Simulation summary

According to PBEsol (partly with r2SCAN force constants) + T-matrix and Boltzmann transport, the oxygen monovacancy (V_O) in wurtzite ZnO (P6₃mc, #186) (neutral defects, 1 × 10²⁰ cm⁻³, 300 K, RTA) (remark: the same calculation in r2SCAN missed its lab check; a lower structure may have been missed; this charge state may not be the stable one) has a frequency below which phonons carry 50% of the heat of 1.7 THz and a MFP below which phonons contribute 50% of the lattice thermal conductivity of 150 nm.
At the PBEsol at r2SCAN's lattice level, substitutional B next to substitutional Au (B_{Si}–Au_{Si}) in diamond cubic Si (charge 0, Cs but nearly C3v symmetry, local vibrational mode: the highest of 2) (remark: the ground state's spin is unsure; another spin is lower in r2SCAN) shows an ω_harm (64-site cell, 1 k-point) of 649 cm-1.
At the HSE level, WCoP (Pnma, #62) (crystal structure from r2SCAN, cell edges b, a, c in order of increasing length) shows an areal ballistic conductance for transport normal to the (111) plane of 0.344 ×10¹⁵ S/m².
At the RPBE//r2SCAN+rVV10 level, the ligand transfer O* + TiF4 → O-TiF3* + F*, which hands F to a top In atom (originally bonded to 5 O) on clean In₂O₃(111) slab with the bixbyite structure (surface unit cell of 1.78 nm²) (remark: not checked against measurements) shows an adsorption energy before reaction (negative if bound) of -0.52 eV.